DFT results

| Compound | Space group | System | Method | Remark | Result |
|---|---|---|---|---|---|
| a-TiO₂ | - | reaction Ti-O + HCl → Ti-Cl + H-O of one molecule with one Ti-O bond, for cleavage of one 1.92 Å bond selected for a low transition-state energy, where the attacked Ti has 5 O neighbors and the departing O has 3 Ti neighbors, with angles of 101° and 131° to the bond at that O | PBE0-D3(BJ) on r²SCAN+rVV10 geometries | a learned potential made the glass | computed Eg(Γ) before the molecule arrives 4.97 eV; computed zone-centre energy gap of the cell before the neighbouring molecule reacts 4.93 eV |
| Ru | P6₃/mmc | Cl-N complex (off-center substitutional Cl at the Ru site, interstitial N), periodic simulation cell of 96 sites | r²SCAN | not checked against measurements; may include binding to the vacancy beside Cl; the interaction reaches far, so further shells and periodic images may matter | maximum binding energy among the configurations examined (attraction positive) 1.074 eV |
| clean β-Ga₂O₃(010) surface | - | surface Ga atom (bonded to 3 O, and to C of the adsorbate; 0.3 Å above the adsorbate-free surface's top heavy atom) beside reacted AlMe2(OiPr) (split into C4H10AlO (on Ga and O) and CH3 (on Ga)), surface concentration Γ = 0.73 nm⁻² | r²SCAN ΔSCF on r²SCAN+rVV10 geometries | its lab check passed, but had no case like this; the surface is metastable, as it has a lower form; other products may be lower | Ga 2p3/2 core-level shift with respect to the substrate line -0.01 eV; initial-state term of ΔEB(Ga 2p3/2) relative to the substrate line 0.06 eV; final-state contribution to the Ga 2p3/2 core-level shift relative to the substrate peak -0.07 eV |
| TaN | P6̄m2 | Sᵢ defect, ground-state site, kick-out geometry with S on the N site, S neighbors: 6 Ta and 4 N, matrix N shifted off-lattice, S source: H₂S, by-product: H₂ | r²SCAN | not checked against measurements; the small cell strains the interstitial, raising its energy | energy of solution ΔE_sol (ZPE not included) 6.97 eV; ZPE-corrected solution energy 6.92 eV |
| Ge3≡Ge• dangling bond near the GeO₂/Ge(110) interface | - | 0.9 Å into the Ge from interface 1, total charge 0, reaction: Ge• + H2 → Ge-H + H | r²SCAN+rVV10 | one path at one site in one model; the released atom ends up bonded, not free; may include a change elsewhere in the stack; not checked against measurements | forward barrier height 0.77 eV; reverse energy barrier 0.64 eV; energy change of the reaction (products minus reactants) 0.12 eV |
| ZrB₂ | P6/mmm | vacancy-assisted Au migration, on the Zr sublattice, in a pair with one Zr vacancy | optB86b-vdW on r²SCAN geometries | not checked against measurements; may not be converged with the cell's size | solute–vacancy binding energy (positive = attractive) 0.55 eV |
| tantalum-doped α-Ga₂O₃, R-3c, with Ta substituting for 1.56% of the Ga atoms (6.5×10²⁰ /cm³) | - | periodic charge-neutral dopants, lattice of the undoped crystal from r2SCAN, site point group 1, no spin-orbit coupling | r²SCAN | the same calculation in HSE06 missed its lab check; another form is close in energy, and other methods may prefer it | Fermi level position with respect to the valence band edge (EF − Ev) 4.426 eV; conduction-electron optical mass m_opt 0.382 m_0; unscreened plasma frequency 1.53 eV |
| sphalerite-type AlN with Zn and Sn occupying 4.17% and 4.17% of the cation sublattice, respectively | - | σ = 0, single SQS configuration, Al₄₄Zn₂Sn₂N₄₈ | LDA | not checked against measurements | energy relative to the wurtzite-type (B4) structure 47.3 meV per formula unit |